Calculated properties

1. C7H6N2O8 in C2: r²SCAN+rVV10 b-axis hole mass m_h,b 0.82 m₀, m_h at 9° to the (001) plane normal 22 m₀
2. Dy1 O6 Rb3 Tb2 in C2/m: r²SCAN b-axis hole mass m_h,b 1.8 m₀, effective mass of holes in the a direction 1.8 m₀, hole effective mass perpendicular to the ab plane 3.5 m₀
3. orthorhombic strontium bismuth titanate: r²SCAN b-axis hole mass m_h,b 3.9 m₀, m*_h,∥c 8.3 m₀
4. CaNi2(AsO4)2 in R-3: r²SCAN+U effective hole mass parallel to the ab plane 9.8 m₀, m*_h,∥c 6.6 m₀
5. Cl2 Pd1 S4 Se2 in P-1: r²SCAN+rVV10 hole effective mass along a direction 29° from [1−11] 2.3 m₀, hole effective mass along a direction 21° from [110] 3.3 m₀, hole eff. mass (16° from c) 9.7 m₀
6. ordered Na1.5Li0.5HfSe3 in C2/m: r²SCAN effective mass of holes in the a direction 0.48 m₀, b-axis hole mass m_h,b 0.50 m₀, hole effective mass perpendicular to the ab plane 4.8 m₀
7. FrAg3F6 in P1: r²SCAN hole effective mass along a direction 16° from [10−1] 1.6 m₀, effective mass of holes at 16° to the ac-plane normal 3.2 m₀, hole effective mass along [101] 33 m₀
8. Na3PtGa3O8 in R-3m: r²SCAN effective hole mass parallel to the ab plane 4.6 m₀
9. B4 F2 O11 Pr4 in C2/c: r²SCAN hole mass 3° off the bc-plane normal 2.9 m₀, b-axis hole mass m_h,b 6.2 m₀, hole eff. mass (3° from c) 17 m₀
10. Be1 Na1 Sb1 in P63/mmc: r²SCAN effective hole mass parallel to the ab plane 0.29 m₀, m*_h,∥c 4.5 m₀
11. O2 Pd1 Ra1 in Cmcm: r²SCAN m*_h,∥c 0.35 m₀, effective mass of holes in the a direction 9.4 m₀, b-axis hole mass m_h,b 29 m₀
12. AgBSe2 in P-1: r²SCAN+rVV10 hole effective mass along a direction 13° from [11−1] 0.29 m₀, hole effective mass along a direction 20° from [1−10] 1.5 m₀, hole effective mass along a direction 11° from [111] 4.3 m₀